First-principles data

compound & symmetry & case & theory & remark & result \\
\hline
OsSi2P4 & Pc & - & SCAN & - & atomic volume 16.1 A^3/atom \\
Th5Si3 & P63/mcm & - & r²SCAN & - & bulk modulus 83 GPa \\
V3Mn5Si16 & I4/mmm & - & r²SCAN & - & ρ_calc 5.12 g/cm^3; energy above the lowest-energy combination of other phases 35 meV/atom; atomization energy per atom 4.66 eV per atom; DOS at E_F 0.27 per eV per atom \\
alpha-PtO2 & P-3m1 & (0001) surface & r2SCAN+rVV10 & - & surface formation energy 0.27 J m-2 \\
eringaite (Ca3Sc2Si3O12) & - & - & HSE & - & theoretical band-gap energy 6.03 eV \\
NiPt3Si4 & Pm & - & GGA-PBEsol & - & modulus of rigidity (G) 80 GPa; Young's modulus 212 GPa \\
Y3AgSiSe7 & R3 & - & r2SCAN+rVV10 & - & smallest principal effective mass of holes 1.14 m_0; hole effective mass in the heaviest direction 1.27 m_0; absolute VBM offset between spin channels 0.00 eV; splitting between the top two valence bands at the VBM 0.48 eV \\
CuRh2Te4 & C2/m & - & r2SCAN+rVV10 & - & total magnetic moment per atom 0.00 μB per atom \\
Al4Mo2O9 & P-3c1 & - & r²SCAN & - & ρ_calc 5.26 g/cm^3; energy above the lowest-energy combination of other phases 37 meV/atom; atomization energy per atom 6.21 eV per atom \\
Cs2Sn2Te5 & I-42m & - & HSE06+D3 & - & theoretical band-gap energy 1.50 eV \\
Se8S & C2 & (100) surface & r²SCAN & - & surface formation energy 0.07 J m-2 \\
La2CuTe & R-3m & - & r²SCAN & the magnetic order is undecided & total magnetic moment per atom 0.00 μB per atom \\